Calculated properties

formula; symmetry; method; volume [Å³/atom]
In3GaAl2P6; P3m1, trigonal; r2SCAN meta-GGA; 23.0